DFT results

We ran r2SCAN on Cd3AuCa (space group I4mm) and found that its lattice parameter along the a axis is 4.225 Å, its lattice parameter c is 13.40 Å, its calculated density is 7.972 g cm⁻³ and its mean nearest-neighbour distance is 2.867 Å.
When GaZnNO (space group Pca21) is calculated with PBEsol, the electron effective mass m* is 0.16 m0.